First-principles data

MgAgZn2 intermetallic (No. 139) by DFT (r2SCAN) → atomic volume 16.0 Å3/atom
CsSnFBr2 (No. 11), at p = 3 GPa by hybrid DFT (HSE06) → atomic volume 28.2 Å3/atom
SrAg5Zn (I-4m2) by DFT (r2SCAN) → atomic volume 19.8 Å3/atom
hafnium monoboride (No. 11) by DFT-PBEsol → atomic volume 12.7 Å3/atom
IBr (P21/c), at 1 GPa by rVV10 → atomic volume 34.4 Å3/atom
MnPd2In (Fm-3m) by PET-OMat-S (machine-learned potential) → atomic volume 16.5 Å3/atom
NiO2F (C2221) by PET-OMat-S (machine-learned potential) → atomic volume 10.7 Å3/atom
Li3RhO4 (Cmmm), +1% biaxial strain in the (010) plane by DFT (r2SCAN) → atomic volume 8.9 Å3/atom
Ga2AlBP4 (P3m1) by DFT (r2SCAN) → atomic volume 18.2 Å3/atom
Ta3Mn2Fe (P4/mmm) by DFT (r2SCAN) → atomic volume 14.2 Å3/atom
ordered Sn0.25Si0.75 (No. 187) by GFN1-xTB (tight binding) → atomic volume 24.2 Å3/atom
LaGaSi (lanthanum gallium silicide) (No. 12) by DFT-PBEsol → atomic volume 21.4 Å3/atom